{"formula": "C15 NbCr2", "sg": "Fd-3m", "case": "Fe substituting for Cr, 1 in 16", "xc": "PET-OMat-S (machine-learned potential)", "ΔE_sub [eV]": 0.1}
{"formula": "AgBC4N4 (silver tetracyanoborate)", "sg": "P-43m", "case": "fluorine substituting for carbon, substituted fraction x = 1/12", "xc": "r2SCAN", "ΔE_sub [eV]": 2.0}
{"formula": "Zn7S5Te2", "sg": "P1", "case": "P substituting for S (site 3 of 5), 1 in 10", "xc": "PET-OMAD-S+D3(BJ) (machine-learned potential)", "ΔE_sub [eV]": 1.9}
{"formula": "Na4RuH6", "sg": "R-3c", "case": "manganese substituting for ruthenium, substituted fraction x = 1/4", "xc": "MACE-MPA-0+D3(BJ) (machine-learned potential)", "ΔE_sub [eV]": 1.5}
{"formula": "In3AlPAs3", "sg": "Pm", "case": "lead substituting for aluminum, substituted fraction x = 1/4", "xc": "vdW-DF-cx", "remark": "doubtful: it includes the strain energy of another functional's geometry", "ΔE_sub [eV]": 1.6}
{"formula": "Zr3N2", "sg": "C2/m", "case": "Hf substituting for Zr (site 1 of 2), 1 in 21", "xc": "r²SCAN+SOC", "ΔE_sub [eV]": 0.2}
{"formula": "TiWN", "sg": "I41md", "case": "phosphorus substituting for nitrogen, substituted fraction x = 1/10", "xc": "r²SCAN+rVV10", "ΔE_sub [eV]": 3.7}
{"formula": "rhombohedral BaBiO3", "sg": "R-3", "case": "Na substituting for Ba, 1 in 6", "xc": "HSE06", "remark": "doubtful: the cell isn't fully relaxed", "ΔE_sub [eV]": 3.9}